gaseous S(OH)(OtBu), name: (tert-butoxo)(hydroxo)sulfur / ωB97M-V//ωB97X-D3(BJ) / contribution of sulfur 3p atomic orbitals to the molecular orbital that loses an electron on vertical ionization 76 % / contribution of oxygen 2p atomic orbitals to the molecular orbital that loses an electron on vertical ionization 15 % / contribution of carbon 2p atomic orbitals to the molecular orbital that loses an electron on vertical ionization 4 % / rms radius of the orbital vacated by ionization without geometry relaxation 1.5 Å